Simulation summary

r2SCAN+rVV10 predicts that the band of the Si-O stretch of OH bonded to Si (mixed with the bend of OH bonded to Si; motion of the slab's own bonds; the 3rd highest in wavenumber of 3 such; one mode per cell) at the reacting site after the step O-H* + SiPh(OMe)3 → O-SiPh(OMe)2* + MeOH on α-cristobalite SiO2(101) with 4.9 single silanols per nm² (1.6 nm² cell) (remark: such values missed their lab check in r2SCAN+rVV10; the product may have lower forms) has a band position (harmonic approximation) of 904 cm^-1.
RPBE at r2SCAN's lattice gives the Ga_Si-C_Si complex in 4H-silicon carbide (4H polytype, charge -1, Cs symmetry, local vibrational mode: the 3rd highest of 4, in a phonon gap) (remark: its lab check passed, but had no case like this) a harmonic wavenumber ν̃ of 687 cm^-1.